With PBE, we obtain for neutral Cu_i in Y2O2Se (#164) (30-atom cell) a largest shift of a host atom of 0.225 Å. With HSE03, we obtain for neutral V_S (site 3 of 4) in ZrTiS4 (#156) (24-atom cell) (remark: doubtful) a net spin moment of the cell of 1.989 μB. Calculations on the PtNi(10-10) surface (#166) (4.6 Å film) with PBEsol yield a net moment of 0.57 μB per atom. With SevenNet-l3i5 (machine-learned potential), we obtain for SnSi5C6 (P31m) a bulk modulus of 198 GPa. With WC, we obtain for Cu_Zn in ZnN2H4Se (#4) (1 in 4) (remark: doubtful: it includes the strain energy of another functional's geometry) a substitution energy of 1.79 eV. With LDA, we obtain for Si_Al (site 1 of 3) in Al3ScN4 (#156) (1 in 12) (remark: doubtful) a net spin moment of the cell of 0.000 μB and a largest spin moment on one atom of 0.000 μB. Calculations on neutral V_Ta in TaAlBa2O6 (#225) (40-atom cell, from the pure elements) with LAK (remark: doubtful: it includes the strain energy of another functional's geometry) yield a defect formation energy of 17.89 eV. With PBE, we obtain for neutral V_Ti (site 1 of 2) in Ti2SiGe (#47) (under -1.2% of biaxial strain in the (100) plane (on the ordered crystal's own axes), 32-atom cell, from the pure elements) a defect formation energy of 1.54 eV. With PET-OMAD-S (machine-learned potential), we obtain for the ZrHfN2(110) surface (#123) (6.9 Å film) a surface energy of 1.41 J/m². Calculations on Ag_Zn in ZnCdSeTe (#160) (1 in 7) with PBEsol yield a substitution energy of 1.47 eV. With HSE06@PBE, we obtain for the Ge2STe(010) surface (#8) (8.0 Å film) an ionization potential of 4.99 eV. With PET-MAD-S 1.6 (machine-learned potential), we obtain for Cs2SeBr6 (#225) a volume of 35.8 Å³ per atom. Calculations on the In5PAs4(100) surface (#119) (6.4 Å film) with r2SCAN yield a mean distance to the nearest neighbour of 2.608 Å, a distance between the film's outermost nuclei of 4.821 Å and a shortest distance between two atoms of 2.542 Å. With PBE, we obtain for AlLiS2 (#160) an elastic constant C33 of 53.18 GPa and an elastic constant C44 of 12.86 GPa. With optB88-vdW, we obtain for Au substituting for Ni (site 1 of 2) in CoNi3Si8 (Cmmm) (1 in 6) a substitution energy of 2.45 eV. With PET-MAD-S 1.6 (machine-learned potential), we obtain for the (101) surface of ThCr2Si2-type BaRu2As2 (I4/mmm) (4.0 Å film) a surface energy of 1.36 J/m². Calculations on rocksalt InP (#225) with PBE yield an energy of formation of -0.01 eV per atom. When InP (F-43m) is measured, the formation enthalpy is -88.7 kJ/mol (298 K). With PBE+D3(BJ), we obtain for a two-dimensional crystal of SnCu3O4 (remark: doubtful: it includes the strain energy of another functional's geometry) an energy of mixing from SnO and CuO as such sheets of 6.681 meV/atom. With PBEsol, we obtain for CdPbTe2 (#166) (remark: doubtful: the average over energy may be far from the value at the Fermi level itself, and can even change the other way) a density of states within about 0.4 eV of the Fermi level of 0.162 states/eV per atom. With PET-OMAD-S+D3(BJ) (machine-learned potential), we obtain for Cs4Pb4Br11Cl (Pm) a bulk modulus of 19 GPa. Calculations on the (001) surface of rock-salt RbCl (Fm-3m) (9.8 Å film) with vdW-DF-cx (remark: doubtful: it includes the strain energy of another functional's geometry) yield a surface energy of 0.21 J/m². Calculations on a sheet of Ge2SSe (P21/m) (3 layers) with PBE0@PBE yield an electron affinity of 3.07 eV. Calculations on neutral V_In (site 1 of 4) in In4TeSeS2 (#156) (32-atom cell, from the pure elements) with vdW-DF-C09 (remark: doubtful: it includes the strain energy of another functional's geometry) yield a defect formation energy of 1.25 eV. Calculations on the AlInCdO4(11-20) surface (#160) (5.0 Å film) with PBEsol yield a calculated band gap of 0.99 eV. With PBE+D3, we obtain for Al5Ga3Sb3As5 (#8) a mean electron mass of 0.05 electron masses. Calculations on PtSnZr2S8 (#12) with LDA yield a hole mass (harmonic mean over directions) of 0.635 m_e. With PW91, we obtain for the AlCrMo(110) surface (#107) (4.4 Å film) (remark: doubtful) a density of states within about 0.2 eV of the Fermi level of 1.060 states/eV per atom. With PBEsol, we obtain for the Cr2WTiC2(110) surface (#99) (8.5 Å film) (remark: doubtful) a surface energy of 2.27 J/m². Calculations on Cd_Ga in GaInO3 (#148) (1 in 8) with MACE-MPA-0 (machine-learned potential) yield a substitution energy of 3.02 eV. Calculations on the PbSnGe2(100) surface (#31) (6.6 Å film) with r²SCAN+D3(BJ) yield a work function of 4.82 eV. With MACE-MPA-0 (machine-learned potential), we obtain for the (010) surface of SrZn2Si2 (Imm2) (6.6 Å film) a surface energy of 0.64 J/m². Calculations on the (100) surface of InGa2As3 (Imm2) (8.1 Å film) with LDA yield an electron affinity of 4.19 eV.